crystal	system	theory	remark	result
gas-phase ligand exchange Pt(acac)2 + SiH2Cl2 → Pt(acac)Cl + SiH2ClOC(CH3)(CHC(CH3)(O))	acac: acetylacetonate	transition-state theory with Eckart tunneling on ωB97M-V//ωB97X-D3(BJ)	not checked against measurements	log10 of the reaction probability per collision (100 °C, high-pressure limit) -20.3; log10 of the reaction probability per collision (200 °C, high-pressure limit) -17.1; log10 of the reaction probability per collision (300 °C, high-pressure limit) -15.1; log10 of the reaction probability per collision (400 °C, high-pressure limit) -13.7
Al + La system (two neutral atoms in free space)	lowest electronic state found, interaction energy divided by the bare nuclear Coulomb repulsion	scalar-relativistic r2SCAN	not checked against measurements; r2SCAN's free La atom has a configuration that isn't the lowest in CCSD(T)	screening function (1.5 Å apart) 0.00297; screening function (1.6 Å apart) 0.00207; screening function (1.8 Å apart) 0.000918; screening function (2 Å apart) 0.000286; screening function (2.2 Å apart) -5.28e-05; screening function (2.4 Å apart) -0.000256